formula  symmetry  case  functional  remark  m_e* [m_0]
Zn₂GeSiN₄  I-42m  -  TASK  -  0.27
La3TiO4Cl5  Pnma  -3% biaxial strain in the (100) plane, other dimensions held  r2SCAN  -  2.14
TlRbK₂Cl₄  P2/m  -  WC  -  0.66
Ag3InAl2Se6  I-4  at 4 GPa  PBEsol  -  0.10
La2YIn3Se6  C2/m  -  HSE12s  -  0.61
monoclinic benzene (C₆H₆)  -  at 4 GPa  non-SCC DFTB+LJ (tight binding)  doubtful  7.51
C24H16  P21  -  HSE06+D3(BJ)  -  3.35
Al₃InS₄F₄  P3m1  -  HSEsol  -  0.33
LiNbO2  P63/mmc  -  r2SCAN  -  1.66
ScBr₂I  C2/m  -2.4% (001) biaxial strain  HSE06+D3  -  1.09
SrCa₂PbTe₄  P2/m  -  PBEsol  doubtful  0.38
CsCl₃  R-3m  -  r2SCAN  -  2.42